vdW-DF2 gives Hf(N(CH3)2)4 on the bare (110) surface of IrO2 (coverage 0.83 per nm², reacted: split into HfC8H23N4 (on Ir and O) and H (on Ir), 1 C-H bond opened) (remark: the thin slab distorts) a shortest bond from adsorbate Hf to surface O of 2.18 Å.